DFT results

Ni(CO)4 on Al/Ni-terminated NiAl(110) with 5.3 preadsorbed CH3 per nm², 0.94 nm² cell
functional: rev-vdW-DF2
shortest bond between an Ni atom of the adsorbate and an Ni atom of the surface: 2.52 Å
smallest bond length between Ni of the adsorbate and Al of the surface: 2.67 Å
smallest bond length between C of the adsorbate and Ni of the surface: 1.79 Å
max. Ni-C bond length (adsorbate): 2.16 Å
max. C-O bond length (adsorbate): 1.18 Å